Calculated properties

compound & space group & functional & result & experiment \\
\hline
HgZnSe₂ & Pmn2₁ & r2SCAN+rVV10 & compression modulus 59 GPa & - \\
TiCrB₃ & Cmcm & r2SCAN & 3d-projected local density of states at the Fermi level per eV per titanium atom 0.54; 3d-projected local density of states at the Fermi level per eV per chromium atom 1.43; 2p-projected local density of states at the Fermi level per eV per boron atom 0.088 & - \\
La₅Ga₄SnSb₁₀ & P1 & r2SCAN+rVV10 & N(EF) 0.14 per eV per atom & - \\
CsPuBr₂Cl₆ & P1̄ & r2SCAN+U & per-atom electron population of the occupied Cs(5p) states 6.0; occupied Cs 5p band centre relative to the VBM -6.49 eV; per-atom electron population of the occupied Pu(6d) states 2.4; per-atom electron population of the occupied Pu(5f) states 4.8; occupied Pu 5f band centre relative to the VBM -2.25 eV; per-atom electron population of the occupied Br(4p) states 5.0 & - \\
BaCu₂(AsO₄)₂ & P2₁/c & r2SCAN & electron band mass 11.00 m_0 & - \\
Cs₃RbMo₂O₈ & P3̄m1 & r2SCAN & effective mass of electrons in the (001) plane 3.8 m_0; electron mass parallel to the c-axis 2.6 m_0 & - \\
4H-SnSe2 & P63mc & HSE06 & calculated energy band gap 1.10 eV & SnSe2 (P-3m1): band gap = 1.03 eV \\
C30H28N2O14Zn3 & P-1 & r2SCAN+rVV10 & hydrostatic pressure coefficient of the energy gap -66.1 meV/GPa; calculated band gap volume deformation potential 1.16 eV; calculated change in the smallest direct energy gap per unit volumetric strain 1.18 eV; bulk modulus 17.5 GPa & - \\
CsSb2Cl7 & P-1 & r2SCAN+rVV10 & volume per atom 30.7 Å^3/atom & - \\
Mo4AlGeC2 & P-6m2 & r2SCAN & plasma frequency ωp 4.68 eV; vF,rms 4.55 ×10⁵ m/s; λ × ρ0 11.1 ×10⁻¹⁶ Ω m²; minimum plasma energy ħω_p 1.95 eV; maximum plasma frequency 5.57 eV; ρλ product along the best axis 8.08 ×10⁻¹⁶ Ω m² & - \\
MgAg₁₄Au & Amm2 & r2SCAN & ρλ product along the least favorable axis 13.3 ×10⁻¹⁶ Ω m² & - \\
Nb₅W₂ & I4/mmm & r2SCAN & compression modulus 207 GPa & - \\